First-principles data

DFT (PBEsol) run on (110) tetragonal ordered Zr0.5Ti0.5N surface [#123], 11.1 Å thick film finished: WF = 2.33 eV
DFT (PBE) run on (11-20) trigonal K2NaCl3 surface [#164], 6.5 Å thick film finished: conduction band minimum below the vacuum level = 1.67 eV
DFT (PBEsol) run on cubic LiRhAl2 [#225], silicon at the aluminum position, on 1 of 16 sublattice sites finished: lattice parameter a = 5.989 angstrom, mean dopant-site bond length (CN = 8) = 2.542 angstrom, lattice volume change on a per-atom basis = -0.644 %
DFT (PBE) run on PdTe2 [P-3m1], Br substituting for Te, under +0.8% of biaxial strain in the (0001) plane, 1 in 18 (remark: doubtful: it includes the strain energy of another functional's geometry) finished: substitution energy E_sub = 0.04 eV